Computed values

Q: What does PBEsol on HSE06 geometries give for a defect pair of an Y-on-Al substitution and an Y-on-Al substitution in α-Al2O3 (R-3c) (charge -1, spin 1/2, about C1 symmetry, nucleus: Y with 7 O at 2.08 to 3.05 Å, part of the defect and with the most spin) (remark: hardly checked against measurements for such a metal; the orbital term is left out, and may be large; the isotropic part lacks core polarization)?
A: The A_iso(⁸⁹Y) is -82.2 MHz and the A_dip(⁸⁹Y) (A∥ = A_iso + 2A_dip) is -6.75 MHz.

Q: What does DD-PBE0 on HSE06 geometries give for a defect pair of an Y-on-Zr substitution and the H interstitial in ordered Hf0.5Zr0.5O2 (Pc) (polar orthorhombic phase, Hf and Zr in alternate (001) planes, charge +1, spin 1/2, about C1 symmetry, nucleus: Y with 8 O at 2.14 to 3.02 Å and 1 H at 2.74 Å, part of the defect, 2.4 Å from the atom with the most spin) (remark: a lower, rearranged state exists; the isotropic part lacks core polarization)?
A: The A_iso(⁸⁹Y) is 0.96 MHz and the A_dip(⁸⁹Y) (A∥ = A_iso + 2A_dip) is -0.56 MHz.

Q: What does PBEsol on HSE06 geometries give for a defect pair of a Hf-on-Y substitution and the H interstitial in cubic O3Y2 (Ia-3) (charge -1, spin 1/2, on the Y site with 6 O at a mean 2.28 Å, about C1 symmetry, nucleus: Y with 6 O at 2.24 to 2.39 Å, 3.81 Å from the atom with the most spin) (remark: hardly checked against measurements for such a metal; the orbital term is left out, and may be large; the isotropic part lacks core polarization)?
A: The A_iso(⁸⁹Y) is -23.5 MHz and the A_dip(⁸⁹Y) (A∥ = A_iso + 2A_dip) is -2.42 MHz.

Task: estimate the PBEsol on HSE06 geometries result for an Y-on-Ge substitution in rutile GeO2 (charge 0, spin 1/2, about Cs symmetry, nucleus: Y with 8 O at 2.05 to 3.02 Å, part of the defect, 2.3 Å from the atom with the most spin) (remark: the isotropic part lacks core polarization).
Answer: A_iso(⁸⁹Y) 2.64 MHz and A_dip(⁸⁹Y) (A∥ = A_iso + 2A_dip) 0.09 MHz

Task: estimate the hybrid DFT (HSE06) result for a defect pair of an Y-on-Ti substitution and an Y-on-Ti substitution in anatase (O2Ti) (charge -1, spin 1/2, about C1 symmetry, nucleus: Y with 6 O at 2.10 to 2.28 Å, part of the defect, 4.64 Å from the atom with the most spin) (remark: the isotropic part lacks core polarization).
Answer: A_iso(⁸⁹Y) 0.26 MHz and A_dip(⁸⁹Y) (A∥ = A_iso + 2A_dip) -0.02 MHz

Q: What does PBEsol on HSE06 geometries give for a defect pair of a Be-on-Al substitution and an Y-on-Al substitution in wurtzite AlN (P6_3mc) (charge 0, spin 1/2, about C1 symmetry, nucleus: Y with 5 N at 2.13 to 2.87 Å, part of the defect, 2.19 Å from the atom with the most spin) (remark: the isotropic part lacks core polarization)?
A: The A_iso(⁸⁹Y) is -10.3 MHz and the A_dip(⁸⁹Y) (A∥ = A_iso + 2A_dip) is -11.7 MHz.